First-principles data

Zr-Fe-Sn compound Zr<sub>6</sub>FeSn<sub>2</sub> [P-62m], spin-paired calculation; r²SCAN; bulk elastic modulus 114 GPa
Rb-Na-Au-Bi compound RbNa<sub>2</sub>Au<sub>3</sub>Bi<sub>2</sub> [R-3m]; r2SCAN+rVV10; bulk elastic modulus 27 GPa
yttrium ruthenium boride YRu<sub>3</sub>B<sub>2</sub> [P6/mmm], spin-paired calculation; r²SCAN; bulk elastic modulus 236 GPa
TiNbS2 [P21/m]; r²SCAN; bulk elastic modulus 142 GPa
cesium bismuth niobium oxide Cs<sub>2</sub>BiNbO<sub>6</sub> [C2/m]; r²SCAN; bulk elastic modulus 60 GPa
vanadium molybdenum carbide VMo<sub>2</sub>C<sub>2</sub> [R-3m]; r²SCAN; bulk elastic modulus 293 GPa
NaSi<sub>2</sub>As<sub>2</sub> [C2/m]; r²SCAN; bulk elastic modulus 45 GPa
Li<sub>6</sub>AlMoO<sub>7</sub>F [F-43m]; r²SCAN; bulk elastic modulus 172 GPa
LuMg [Fd-3m]; r²SCAN; bulk elastic modulus 43 GPa
Gd2Ir3Pt [R-3m]; r²SCAN; bulk elastic modulus 201 GPa
La-Gd-Bi compound LaGdBi [I4/mmm]; r²SCAN; bulk elastic modulus 53 GPa
gadolinium zinc silicide GdZnSi [I-4m2]; r²SCAN; bulk elastic modulus 90 GPa
Mg2Ni3Al [R-3m]; r²SCAN; bulk elastic modulus 123 GPa
Cs<sub>2</sub>HgSnPo<sub>4</sub> [I-42m]; r2SCAN+rVV10; bulk elastic modulus 17 GPa
lithium copper zinc telluride Li<sub>2</sub>Cu<sub>2</sub>ZnTe<sub>3</sub> [P6<sub>3</sub>mc]; r²SCAN; bulk elastic modulus 53 GPa
CeRh [Pm-3m]; GGA-PBE; bulk elastic modulus 97 GPa